First-principles data

| formula | space group | lab value | method | result |
|---|---|---|---|---|
| ZnCrSe$_2$ | P-4m2 | - | HSEsol | crystallographic density D$_x$ 4.99 g cm⁻³; energy above the convex hull of competing phases 178 meV per atom |
| TiVB4 | P6/mmm | - | r2SCAN meta-GGA | crystallographic density D$_x$ 4.84 g cm⁻³; energy above the convex hull of competing phases 1 meV per atom; cohesive energy 6.63 eV per atom; DOS at the Fermi level 0.28 per eV per atom |
| LuBi3O6 | P1 | - | r2SCAN meta-GGA | crystallographic density D$_x$ 9.45 g cm⁻³; cohesive energy 4.68 eV per atom |
| CuGe$_2$P$_3$ | Imm2 | CuGe2P3 (phase not stated): density 4.318 g/cm³ | r²SCAN+rVV10 | crystallographic density D$_x$ 4.41 g cm⁻³; energy above the convex hull of competing phases 5 meV per atom; cohesive energy 3.95 eV per atom |
| Cr$_2$O$_3$ | Immm | Cr2O3 (R-3c): density 5.22 g/cm³ (296 K, bulk) | r²SCAN+U | crystallographic density D$_x$ 4.93 g cm⁻³; energy above the convex hull of competing phases 64 meV per atom |
| monoclinic Cu$_6$Sn$_5$ | - | Cu6Sn5 (NiAs type, P63/mmc): density 8.28 g/cm³ | r2SCAN meta-GGA | crystallographic density D$_x$ 8.33 g cm⁻³; energy above the convex hull of competing phases 19 meV per atom; cohesive energy 3.59 eV per atom; DOS at the Fermi level 0.30 per eV per atom |
| scheelite-type LiScF$_4$ | - | - | r2SCAN meta-GGA | crystallographic density D$_x$ 3.42 g cm⁻³; energy above the convex hull of competing phases -9 meV per atom; cohesive energy 5.42 eV per atom |
| SrAlO3 | Pm-3m | - | r2SCAN meta-GGA | crystallographic density D$_x$ 4.93 g cm⁻³; energy above the convex hull of competing phases 93 meV per atom; cohesive energy 5.64 eV per atom; DOS at the Fermi level 0.50 per eV per atom |
| Zn$_2$PtO$_4$ | P4$_1$22 | - | r2SCAN meta-GGA | crystallographic density D$_x$ 8.31 g cm⁻³; energy above the convex hull of competing phases -30 meV per atom; cohesive energy 4.09 eV per atom |
| SrPdO3 | Pnma | - | r²SCAN+rVV10 | crystallographic density D$_x$ 6.57 g cm⁻³; energy above the convex hull of competing phases 27 meV per atom; cohesive energy 4.64 eV per atom |
| CsZnGaSb$_2$ | I-4m2 | - | HSE06 hybrid DFT | crystallographic density D$_x$ 5.31 g cm⁻³; energy above the convex hull of competing phases 36 meV per atom |
| LaZn$_2$Ga$_2$ | I4/mmm | - | DFT (PBEsol) | crystallographic density D$_x$ 7.18 g cm⁻³; energy above the convex hull of competing phases -21 meV per atom; DOS at the Fermi level 0.28 per eV per atom |
| Sr$_5$La$_2$Bi$_2$MgAlO$_9$ | Cmmm | - | r2SCAN meta-GGA | crystallographic density D$_x$ 5.84 g cm⁻³; energy above the convex hull of competing phases 74 meV per atom; cohesive energy 5.41 eV per atom; DOS at the Fermi level 0.13 per eV per atom |
| ScGa$_3$H | Pm-3m | - | r2SCAN meta-GGA | crystallographic density D$_x$ 5.84 g cm⁻³; energy above the convex hull of competing phases 307 meV per atom; cohesive energy 3.10 eV per atom; DOS at the Fermi level 0.38 per eV per atom |
| AgInSiSe$_4$ | I-4 | - | r²SCAN+rVV10 | crystallographic density D$_x$ 5.27 g cm⁻³; energy above the convex hull of competing phases 24 meV per atom; cohesive energy 3.56 eV per atom |
| Sc$_3$Se$_4$ | Cmmm | - | r2SCAN meta-GGA | crystallographic density D$_x$ 4.70 g cm⁻³; energy above the convex hull of competing phases -9 meV per atom; cohesive energy 5.13 eV per atom; DOS at the Fermi level 0.29 per eV per atom |
| BiSbPo | P3m1 | - | r²SCAN+rVV10 | crystallographic density D$_x$ 8.98 g cm⁻³; energy above the convex hull of competing phases 102 meV per atom; cohesive energy 2.59 eV per atom; DOS at the Fermi level 0.64 per eV per atom |
| GeBr$_2$ | R-3m | - | r²SCAN+D4 | crystallographic density D$_x$ 4.32 g cm⁻³; energy above the convex hull of competing phases 28 meV per atom |
| K$_2$HgCd$_3$Te$_5$ | P-1 | - | r2SCAN meta-GGA | crystallographic density D$_x$ 5.05 g cm⁻³; energy above the convex hull of competing phases 25 meV per atom; cohesive energy 2.22 eV per atom |
| Mg$_4$RhPd | P4/mmm | - | r2SCAN meta-GGA | crystallographic density D$_x$ 4.89 g cm⁻³; energy above the convex hull of competing phases 8 meV per atom; cohesive energy 3.20 eV per atom; DOS at the Fermi level 0.32 per eV per atom |
| SrAl$_2$C$_2$ | P-3m1 | - | r2SCAN meta-GGA | crystallographic density D$_x$ 3.89 g cm⁻³; energy above the convex hull of competing phases -4 meV per atom; cohesive energy 5.07 eV per atom |
| CuBSe$_2$ | Pna2$_1$ | - | r2SCAN meta-GGA | crystallographic density D$_x$ 5.69 g cm⁻³; energy above the convex hull of competing phases 44 meV per atom; cohesive energy 3.97 eV per atom |
| Hf$_3$VB$_8$ | P6/mmm | - | r2SCAN meta-GGA | crystallographic density D$_x$ 9.96 g cm⁻³; energy above the convex hull of competing phases 28 meV per atom; cohesive energy 7.08 eV per atom; DOS at the Fermi level 0.22 per eV per atom |
| LiY$_3$Se$_4$ | I4/mmm | - | LAK | crystallographic density D$_x$ 5.04 g cm⁻³; DOS at the Fermi level 0.35 per eV per atom |